First-principles data

DFT-r2SCAN run on Ca4PdGa (C2/c) finished: Vzz(Pd) = -8.61 ×10²¹ V/m², electric field gradient asymmetry η at the palladium nucleus = 0.76, magnitude of CQ(Pd) = 137 MHz, highest nuclear quadrupole resonance frequency of palladium = 37.8 MHz, Vzz(Ga) = 6.62 ×10²¹ V/m², electric field gradient asymmetry η at the gallium nucleus = 0.16
DFT-r2SCAN run on Sc2RhPt5 (Pbam) finished: imaginary part of the interband dielectric function at 3 eV = 30, imaginary part of the interband dielectric function at 5 eV = 9.1
DFT-r2SCAN run on Sc₄Rh₅Cu (P4/mmm, #123) finished: bulk modulus B0 = 157 GPa
DFT-r2SCAN run on MgGe(PO4)2 (C2/m) finished: number of electrons in occupied 2p states per O atom = 5.1, occupied O 2p band center relative to the valence band maximum = -3.38 eV
DFT-r2SCAN run on YZnSn₂ (P4/nmm, #129) finished: L* value = 80, CIE a* = -1, CIE b* = -4, CIELAB chroma C* = 4
DFT-r2SCAN run on Zr₂Ir₂Al (Immm, #71) finished: cell volume per atom = 18 Å³ per atom
DFT-r2SCAN run on Ce₅Tl₃ (I4/mcm, #140) finished: cell volume per atom = 31 Å³ per atom
DFT-r2SCAN run on Er₃Co₂Ge₄ (C2/m, #12) finished: Vzz(Co) = 4.72 ×10²¹ V/m², electric field gradient asymmetry η at the cobalt nucleus = 0.94, magnitude of CQ(Co) = 47.9 MHz, highest nuclear quadrupole resonance frequency of cobalt = 9.30 MHz